DFT results

Task: estimate the r2SCAN result for MoCoB (space group Pnma).
Answer: Re ε_r at 633 nm wavelength 0.28 and imaginary part of the relative permittivity at 633 nm 36

Q: What does r2SCAN give for Ca₂Pd₃Pt (space group R3̄m)?
A: The absolute value of eQV_zz/h at the palladium nucleus is 173 MHz and the highest NQR transition frequency for Pd is 51.7 MHz.

Task: estimate the r2SCAN+rVV10 result for C₁₆H₁₃NO₄S (space group P1̄).
Answer: atomic volume 9.6 Å³ per atom

Task: estimate the r2SCAN result for Ag3Au2In (space group C2/c).
Answer: main component V_zz of the EFG tensor at In 4.13 ×10²¹ V/m², asymmetry parameter η of the In EFG tensor 0.58, absolute value of eQV_zz/h at the indium nucleus 77.1 MHz and highest NQR transition frequency for In 12.5 MHz